[DFT-r2SCAN] AsIn2P (P-4m2), (001) plane strained biaxially by +2.25%: energy difference ΔE with respect to the unstrained lattice = 6.858 meV per atom, mean in-plane stress σ∥ (positive = tensile) = 1.818 GPa